When PbAu2Sb2 in C2/m is calculated with DFT (PBEsol), the cell length a is 7.194 Å, the lattice constant b is 4.162 Å, the lattice parameter c is 8.520 Å, the density ρ is 11.45 g/cm^3, the mean distance to the closest neighbouring atom is 2.814 Å and the average distance from Pb to its 6 nearest neighbors is 2.939 Å.
When In2Al2P2AsSb in P1 is calculated with DFT (PBEsol), the mean atomic volume is 25.3 Å³/atom.
We ran MGGAC on GaAl2AsP2 in Cm (remark: doubtful) and found that its conduction-band effective mass is 0.34 m_0.
We ran hybrid DFT (HSE06) on Al3Mo4 in P6/mmm and found that its computed E_g is 0.00 eV.
We ran PET-OMat-S (machine-learned potential) on Ni3CoCr in Cm and found that its formation energy from the elements is 0.02 eV atom⁻¹.
When TaSrP2O8 in C2/m (+2% (001) biaxial strain) is calculated with DFT-LDA, the N(E) within ~0.4 eV of E_F is 0.420 states/eV per atom.
We ran PET-MAD-S 1.6 (machine-learned potential) on CdBaOPo in P63mc and found that its minimum optical phonon frequency ω_min at the Γ point (imaginary modes negative) is 33.20 cm-1.
We ran SCAN on Ag2GeSiS4 in Fmm2 and found that its mean atomic volume is 21.4 Å³/atom.
We ran WC on AuAgNa2S2 in P-6m2 and found that its formation energy from the elements is -0.56 eV atom⁻¹.
When Cs2GeCl5Br in I4mm is calculated with DFT (r2SCAN), the formation energy from the elements is -1.62 eV atom⁻¹.
We ran PET-OMat-S (machine-learned potential) on Al3RhS6 in R-3 ([0001] axis strained uniaxially by -0.8%) and found that its E_strain is 0.377 meV/atom and its uniaxial stress (+ tensile, − compressive) is -0.879 GPa.
When TiTe2 in Fd-3m is calculated with r2SCAN+rVV10, the N(E) within ~0.4 eV of E_F is 0.443 states/eV per atom.